Computed values

| crystal | case | theory | remark | energy above the polar orthorhombic phase (Pca2_1) [meV per formula unit] |
|---|---|---|---|---|
| monoclinic P21/c Hf₀.₂₅Zr₀.₇₅O₂ doped with 3.12% Si on the cation sites | fully relaxed, single Zr₂₄Hf₇SiO₆₄ SQS | HSE06 on r2SCAN+rVV10 geometries | not checked against measurements | -66.5 |